Computed values

crystal & symmetry & system & method & remark & result \\
\hline
a-InGaZnO$_4$ obtained at a quenching rate of 270 K ps⁻¹ & - & O atom (bonded to 2 In and 2 Zn; to 1 In and 2 Zn without the defect; 1.82 Å from the defect) at an O vacancy holding two H (charge +2; as one H on metal and a hydroxyl; the missing O was bonded to 1 In, 1 Ga and 2 Zn; nearest metals Ga at 1.8 Å, Zn at 2.1 Å, In at 2.3 Å, Zn at 2.5 Å and Zn at 3.3 Å) & r²SCAN & such values missed their lab check; a learned potential made the glass; the sign means little, as η is near 1 & quadrupole coupling C_Q of ¹⁷O -2.27 MHz; field-gradient asymmetry η 0.96 \\
non-crystalline Si$_3$N$_4$ with 4.3 surface NH$_2$ and 4.3 surface NH per square nanometer & - & reaction N-H* + SiMe3Cl → N-SiMe3* + HCl (SiMe3Cl = chlorotrimethylsilane), lateral cell area 1.16 nm², under 10 Pa of gas & transition-state theory on HSE06-D3(BJ)//r2SCAN+rVV10 & r2SCAN+rVV10 missed its lab check on sticking probabilities; its edge-sharing tetrahedra may be unusually reactive; one patch of a glass that a learned potential made; the adsorbed by-product has given its proton to another atom; the slab has a lower form & log10 of the net rate per site in s⁻¹, ignoring competing reactions (150 °C) -5.7; log10 of the net rate per site in s⁻¹, ignoring competing reactions (250 °C) -4.9; log10 of the net rate per site in s⁻¹, ignoring competing reactions (350 °C) -4.3; log10 of the net rate per site in s⁻¹, ignoring competing reactions (450 °C) -3.9 \\
initially bare m-HfO$_2$($\bar{1}$11) after adsorption of 6.9 HCl/nm² & - & periodic surface cell, 1.31 nm² in area & RPBE//r2SCAN+rVV10 & a rebuilt layer, which a real surface needn't reach & shift of the vacuum level from the unmodified surface (against the potential deep in the slab) 1.46 eV \\
reaction RuCp2* → Ru(cyclo[CCHCHCHCH])(Cp)* + H* on Al-terminated RuAl(100) precovered with 22.3 Ru per nm² & - & slab area 1.61 × 10⁻¹⁴ cm² per cell & harmonic transition-state theory on rev-vdW-DF2 & this method missed its lab check on clean surfaces' barriers; it may split as it lands; the barrier may be far too high, as the path may not begin at the reactant's lowest pose; the program warned about an electronic state; the search may have missed a lower arrangement of the layer; may be too fast, as any rise to the separated fragments isn't counted & log10 of the forward rate constant in s⁻¹ (200 °C) 0.0; log10 of the forward rate constant in s⁻¹ (300 °C) 2.3; log10 of the forward rate constant in s⁻¹ (400 °C) 3.8 \\
reaction 5/9 Al3Sc(s) + AlH(CH3)2(g) → 2/3 Al4C3(s) + 5/9 ScH2(s) + 53/18 H2(g) & - & - & RPBE//rev-vdW-DF2 & this method missed its lab check, putting depositions too far uphill & electronic reaction energy 0.39 eV; reaction free energy with each gas at 1 bar (200 °C) -0.63 eV; reaction free energy with each gas at 1 bar (300 °C) -0.74 eV; reaction free energy with each gas at 1 bar (400 °C) -0.85 eV \\
cluster of 2 Co atoms on Si(111) with each top Si atom bonded to one CH$_3$ & - & most stable configuration found, no reaction with the surface & rev-vdW-DF2 & the same calculation in r2SCAN+rVV10 missed its lab check; an atom lies within the surface; may include a change of the surface itself; a much lower form may have been missed; the flat form isn't level & binding energy per atom against isolated adatoms (positive if bound) 0.24 eV; energy to detach one atom as an isolated adatom 0.49 eV \\
Hg$_7$K$_2$ & #164 & cell and coordinates from the r²SCAN meta-GGA & HSE06 + Boltzmann transport with a constant relaxation time & the same calculation in r2SCAN missed its lab check on Hall coefficients for a constant mean free path & ordinary weak-field Hall coefficient at 295 K (negative if electron-like) (field along a) -0.796 ×10⁻¹⁰ m³/C; ordinary weak-field Hall coefficient at 295 K (negative if electron-like) (field along c) 3.54 ×10⁻¹⁰ m³/C; ordinary weak-field Hall coefficient at 295 K (negative if electron-like) (averaged over directions) 0.649 ×10⁻¹⁰ m³/C \\
a-SiO$_2$ terminated by OH at an areal density of 4.1 nm⁻² & - & band of the Si-Cl stretch of Cl bonded to Si (mixed with the skeletal bend at SiH bonded to Cl and two O; one mode per cell) at the reacting site after the step O-SiHCl2* + H2O → O-SiHCl(OH)* + HCl (earlier: SiHCl3 binds at O-H and loses Cl as HCl), computational cell 1.5 nm² in area & r2SCAN+rVV10 & one small patch, and a learned potential made the glass; the product may have lower forms & mean length of the stretching bonds 2.068 Å; Cartesian force constant between the bond's two atoms (along the bond) 12.6 eV/Å² \\
rutile TiO2 & P42/mnm & vacancy of O, charge +1, spin 1/2, about Cs symmetry, nucleus: O with 3 Ti at 1.87 to 2.00 Å, 2.0 Å from the atom with the most spin & r2SCAN on HSE06 geometries & the defect's images may have set the spin's place; its structure isn't quite that of the measured centre; in a test radical the isotropic part was over 25% off the all-electron value & isotropic ¹⁷O hyperfine coupling a 4.86 MHz; axial ¹⁷O hyperfine coupling b (A∥ = a + 2b) -2.56 MHz \\
gaseous ZrH3 & - & name: zirconium trihydride & ωB97M-V without VV10//ωB97X-D3(BJ) & - & dipole moment 1.21 D \\
hydrogenated amorphous silicon carbonitride (SiCN:H) with 21% H (modelled as Si46N32C26H28) & - & reaction Si-C + H2O → Si-OH + H-C of one molecule with one Si-C bond, at one 1.91 Å bond picked for a low product, with the attacked Si bonded to 2 N and 2 C, and the leaving C to 1 H and 3 Si at angles of 84°, 114° and 122° to the bond & PBE0-D3(BJ) on r2SCAN+rVV10 geometries & the same calculation in r2SCAN+rVV10 missed its lab check on reaction energies; the glass is a bond-switching model; this glass's gap and easiest reactions may be those of defects & reaction energy (from the free gas and the empty glass, negative if favourable) -1.75 eV \\
AlSc & #221 & Sc self-interstitial (Sc$_{i}$), near-⟨101⟩ Sc-Sc split interstitial on the Sc site & RPBE + dilute-defect thermodynamics with r2SCAN vibrations & not checked against measurements & log10 of the equilibrium concentration per lattice site at 400 °C (stoichiometric crystal) -26.4; log10 of the equilibrium concentration per lattice site at 400 °C (0.2 at.% excess Al) -27.8; log10 of the equilibrium concentration per lattice site at 400 °C (0.2 at.% excess Sc) -25.1 \\
an intermediate of the gas-phase ligand exchange AlCl3 + Al(C2H5)3 → Al(C2H5)Cl2 + Al(C2H5)2Cl & - & singlet, with both the old and the new bonds & r2SCAN-D4//ωB97X-D3(BJ) & not checked against measurements & enthalpy at 298 K relative to the separated reactants -126.5 kJ/mol \\
alpha-CaF$_2$ & - & Ca-site Hf (Hf$_{Ca}$) & HSE06 & - & distance from the Hf atom to its nearest neighbour, F (charge -1) 2.13 Å; displacement of the Hf atom from the lattice site (charge -1) 0.44 Å; distance from the Hf atom to its nearest neighbour, F (charge -2) 2.28 Å; displacement of the Hf atom from the lattice site (charge -2) 0.45 Å \\
wurtzite GaN & #186 & vacancy-H pair (V$_{Ga}$–H$_{i}$), charge -1, spin 1/2, about C1 symmetry, nucleus: Ga with 4 N at 1.94 to 1.95 Å, 4.74 Å from the atom with the most spin & r2SCAN on HSE06 geometries & - & quadrupole coupling eQVzz/h of ⁶⁹Ga 2.31 MHz; net spin on the atom (in its Voronoi cell) 0.003 electrons \\
gas-phase EI fragmentation pathway Re(O)H + e⁻ → ReO + H⁺ + 2e⁻ & - & - & PBE0-D3(BJ)//ωB97X-D3(BJ) & not checked against measurements; a ground state's spin is unsure; lacks the spin-orbit correction & thermochemical threshold energy at 0 K 16.73 eV \\